DFT results

Q: What does ωB97X-D3(BJ) give for the RhCl3 + H → RhCl2 + HCl abstraction transition state in the gas phase (doublet reaction channel)?
A: The magnitude of ν_imag is 768 1/cm, the internuclear distance R(Rh–H) of the additional bond between the two reactant fragments is 1.59 Å, the Rh-H MBO (additional reactant–reactant bond) is 0.57, the Σq_Hirshfeld (atoms of reactant 1) is -0.07 e and the summed atomic spin populations Σρ_spin of the reactant 1 fragment is 1.01.

Task: estimate the ωB97X-D3(BJ) result for the transition state of the gas-phase oxidative addition Ir(hfac)(CO) + NH3 → IrH(hfac)(NH2)(CO) (singlet path; hfac: hexafluoroacetylacetonate).
Answer: magnitude of ν_imag 1032 1/cm and Σq_Hirshfeld (atoms of reactant 1) -0.02 e

Task: estimate the ωB97X-D3(BJ) result for the MoOCl4 + Al(C2H5)3 → MoO(C2H5)Cl3 + Al(C2H5)2Cl TS (ligand exchange, gas phase) (via the spin-singlet route).
Answer: magnitude of ν_imag 90 1/cm and Σq_Hirshfeld (atoms of reactant 1) -0.01 e

Task: estimate the ωB97X-D3(BJ) result for the transition state of the gas-phase reaction Hf(CH3)2Cp2 + SiCl(OSiH3)3 → Hf(CH3)Cp2Cl + Si(CH3)(OSiH3)3 (singlet path; second reactant: a molecular model of a chloride; surface modeled: silica).
Answer: magnitude of ν_imag 37 1/cm and Σq_Hirshfeld (atoms of reactant 1) 0.46 e

Q: What does ωB97X-D3(BJ) give for the transition state of the gas-phase protolysis MoH2Cp2 + CH3OH → MoH(CH3O)Cp2 + H2 (singlet path)?
A: The magnitude of ν_imag is 1397 1/cm, the internuclear distance R(Mo–H) of the additional bond between the two reactant fragments is 2.43 Å, the Mo-H MBO (additional reactant–reactant bond) is 0.14 and the Σq_Hirshfeld (atoms of reactant 1) is 0.27 e.

Q: What does ωB97X-V give for the transition state of the gas-phase ligand exchange WCl6 + BH3 → WHCl5 + BH2Cl (singlet path, step 1 of 2)?
A: The magnitude of ν_imag is 184 1/cm and the Σq_Hirshfeld (atoms of reactant 1) is 0.30 e.

Task: estimate the ωB97X-D3(BJ) result for the activated complex in the gas-phase protolytic reaction between SiCl(CH3)3 and HCOOH that yields Si(CH3)3(OCHO) and HCl (via the spin-singlet route).
Answer: magnitude of ν_imag 165 1/cm and Σq_Hirshfeld (atoms of reactant 1) -0.15 e

Task: estimate the ωB97X-D3(BJ) result for the transition state of the gas-phase ligand exchange Si(CH3)3(N(CH3)2) + AlH3 → SiH(CH3)2(N(CH3)2) + AlH2(CH3) (via the spin-singlet route).
Answer: magnitude of ν_imag 181 1/cm, internuclear distance R(N–Al) of the additional bond between the two reactant fragments 1.97 Å, N-Al MBO (additional reactant–reactant bond) 0.60, internuclear distance R(Si–Al) of the additional bond between the two reactant fragments 2.50 Å, Si-Al MBO (additional reactant–reactant bond) 0.27 and Σq_Hirshfeld (atoms of reactant 1) 0.14 e

Q: What does ωB97X-D3(BJ) give for the transition state of the gas-phase ligand exchange HfCl4 + Al(C2H5)3 → Hf(C2H5)Cl3 + Al(C2H5)2Cl (singlet path, step 2 of 2)?
A: The magnitude of ν_imag is 56 1/cm and the Σq_Hirshfeld (atoms of reactant 1) is -0.11 e.